{"compound": "La₂YMn₄Sn₄ intermetallic", "space_group": "Immm, orthorhombic", "method": "PET-OMat-S (machine-learned potential)", "remark": "not the ground state", "transverse speed of sound in a polycrystal [km/s]": 2.146, "elastic Debye temperature [K]": 248.2}